- SiO<sub>2</sub>(101) (α-cristobalite, 4.9 single silanols/nm²), reaction O-SiH2(NEt2)* + H2 → O-SiH3* + HNEt2 (co-reactant's ligand exchange; following O-H* + SiH2(NEt2)2 → O-SiH2(NEt2)* + HNEt2; the grafted Si is bonded to one O of the surface), cell area 1.63 nm²: r2SCAN+rVV10 (remark: this method missed its lab check on barriers; a lower path may exist) activation energy E<sub>a</sub> measured from the adsorbed state 1.86 eV, ΔE<sub>TS</sub> (vs. separated reactants) 1.81 eV, ΔE‡_rev (adsorbed products → TS) 1.43 eV, overall kinetic barrier (largest E<sub>later</sub> − E<sub>earlier</sub> over all pairs of states, counting desorption) 1.86 eV
- clean m-WO<sub>3</sub>(001), etch step Cl2(g) → Cl (on 1 O) + Cl (on 1 W) (Cl2 breaking its Cl-Cl bond), 1.08 nm² supercell: r2SCAN+rVV10 (remark: not checked against measurements) E<sub>a</sub> from the adsorbed state 1.34 eV, ΔE<sub>TS</sub> (relative to the separated reactants) 0.82 eV, transition-state energy relative to the final state, E<sub>TS</sub> − E<sub>FS</sub> 0.48 eV, overall energy barrier (largest energy rise from any state to any later state) 1.34 eV
- β-Si<sub>3</sub>N<sub>4</sub>(0001) with surface group densities of 6.0 nm⁻² for NH<sub>2</sub> and 6.0 nm⁻² for NH, etch step (*N)2(*NH)SiH + HF(g) → (*N)2SiHF···*NH2 (HF adding across the Si-N back bond (to *NH)), cell area 1.50 nm²: r2SCAN+rVV10 (remark: this method missed its lab check on barriers; a higher saddle may lie on the way) E<sub>a</sub> (from the adsorbed state) 1.19 eV
- hydroxylated wurtzite ZnO(0001) with 5.6 bridging OH/nm², reaction O-Sn(NMe2)3* + H2O → O-Sn(NMe2)2(OH)* + HNMe2 (co-reactant's ligand exchange; following O-H* + Sn(NMe2)4 → O-Sn(NMe2)3* + HNMe2; the grafted Sn is bonded to one O and one OH of the surface), 1.08 nm² supercell: RPBE//r2SCAN+rVV10 (remark: r2SCAN+rVV10 missed its lab check on barriers; a higher saddle may lie on the way; the barrier may be largely the molecule's release from another site; the polar slab has an unscreened field) E<sub>a</sub> from the adsorbed state 1.02 eV, energy of the transition state above the separated reactants 0.40 eV, ΔE‡_rev (adsorbed products) 1.08 eV
- hydroxylated TiO<sub>2</sub> (anatase) (001), 4.7 terminal OH/nm^2, reaction O-Ti(NEtMe)3* + H2O → O-Ti(NEtMe)2(OH)* + HNEtMe (co-reactant's ligand exchange; following O-H* + Ti(NEtMe)4 → O-Ti(NEtMe)3* + HNEtMe; the grafted Ti is bonded to one O of the surface), 1.28 nm² supercell: HSE06-D3(BJ)//r2SCAN+rVV10 (remark: r2SCAN+rVV10 missed its lab check on barriers; a barrierless path may exist; a higher saddle may lie on the way; the saddle covers only a later part of the step; the starting surface has a lower form) E<sub>act</sub>, measured from the start of the reaction coordinate 0.04 eV, energy of the transition state above the separated reactants -0.72 eV, overall kinetic barrier for reaction and desorption (largest cumulative climb between any state and a later one) 0.43 eV
- (0001) surface of AlN, hydrogen-terminated away from the reaction site, reaction GaCl3(g) + NH2* → NH(GaCl2)* + HCl(g) (exchange with a surface group; the two bonds swap partners) at a surface Al atom, three out of four top-layer atoms carry H, as does an Al next to the site, 1.00 nm² simulation cell: HSE06-D3(BJ)//r2SCAN+rVV10 (remark: not checked against measurements; a higher saddle may lie on the way; a lower path may exist; no saddle was found; the surface rearranged as it relaxed) E<sub>act</sub>, measured from the start of the reaction coordinate 3.25 eV
- bare hex-La<sub>2</sub>O<sub>3</sub>(0001), etch step Br2(g) → Br and Br, at the surface (Br2 breaking its Br-Br bond), cell area 1.20 nm²: HSE06-D3(BJ)//r2SCAN+rVV10 (remark: not checked against measurements; a lower path may exist; no saddle was found) E<sub>a</sub> (from the adsorbed state) 0.00 eV
- (2×1)-reconstructed Ge(100) with SH/H-capped dimers (one of each per dimer), every SH on the same side of the row, etch step (*Ge)2(*GeH)Ge(SH) + HF(g) + H2O(g) → (*Ge)(*GeH)GeF(SH) + *GeH + H2O(g) (HF breaking the Ge-Ge back bond, with H2O as the proton's relay), site Ge coordinated initially by S (2.26 Å) plus Ge (2.45, 2.46, 2.50 Å), 1.28 nm² surface cell: rev-vdW-DF2//r2SCAN+rVV10 (remark: r2SCAN+rVV10 missed its lab check on barriers) E<sub>a</sub> from the adsorbed state 1.78 eV, ΔE<sub>TS</sub> (relative to the separated reactants) 0.79 eV, barrier for the reverse step, starting from the adsorbed products 0.80 eV
- Si(100)-(2×1), with one H on each dimer atom, etch step Cl2(g) → Cl (held as an anion, near the surface but with no covalent bond to it) + Cl (on its neighbour Si), with the surface's Si-Si parted (the first reaction of Cl2 near the Si-Si back bond of (*Si)2(*SiH)SiCl), 1.18 nm² cell: rev-vdW-DF2//r2SCAN+rVV10 (remark: r2SCAN+rVV10 missed its lab check on barriers; a lower path may exist; a structure isn't fully relaxed; another bond may react more easily) E<sub>a</sub> from the adsorbed state 0.45 eV, ΔE<sub>TS</sub> (relative to the separated reactants) 0.16 eV, transition-state energy relative to the final state, E<sub>TS</sub> − E<sub>FS</sub> 0.69 eV, overall energy barrier (largest energy rise from any state to any later state) 0.45 eV
- chlorinated α-Al<sub>2</sub>O<sub>3</sub>(0001) surface with 5.1 terminal Cl/nm² and 5.1 bridging OH/nm², etch step *AlCl + HF(g) → *AlCl-F + H (on 1 O) (HF splitting its H-F bond), cell area 1.37 nm²: HSE06-D3(BJ)//r2SCAN+rVV10 (remark: not checked against measurements; the saddle may be that of another motion) E<sub>a</sub> (from the adsorbed state) 0.33 eV, ΔE<sub>TS</sub> vs. isolated reactants -0.10 eV, back-reaction barrier 0.18 eV
- bare InP(111)A(2×2) slab, reaction CBr4(g) → CBr3* + Br* (dissociative adsorption; CBr3 goes to the P atom and Br to the In atom) at two bonded surface atoms (bare In and bare P), 1.80 nm² supercell: r2SCAN+rVV10 (remark: this method missed its lab check on barriers; a spin crossing wasn't calculated) E<sub>a</sub> from the adsorbed state 0.29 eV, energy of the transition state above the separated reactants -0.32 eV, reverse barrier height E<sub>b</sub>,rev 1.03 eV, overall activation energy, largest rise from any state to a later one 0.29 eV
- clean (10-10)-oriented GaN surface, reaction NH3(g) → NH2* + H* (dissociative adsorption; NH2 goes to the Ga atom and H to the N atom) at two top atoms that face each other across a trough (bare Ga and bare N), 1.32 nm² supercell: HSE06-D3(BJ)//r2SCAN+rVV10 (remark: r2SCAN+rVV10 missed its lab check on barriers) E<sub>a</sub> from the adsorbed state 0.21 eV, energy of the transition state above the separated reactants -1.43 eV, reverse barrier height E<sub>b</sub>,rev 0.27 eV